Computed values

According to r2SCAN+rVV10 with HSE06 band edges, rutile-structured ZnF₂(100) covered by Co(0001) (remark: the interface didn't stay intact) has a Schottky barrier height for electrons of 2.01 eV.